At the PBEsol level, Cu₃AgBi₂O₆ (#14) (remark: doubtful: the cell and its end members may not have kept one structure) shows an E_mix (ref. Ag₂BiO₃ and Cu₂BiO₃, both Pc) of -11.56 meV atom⁻¹.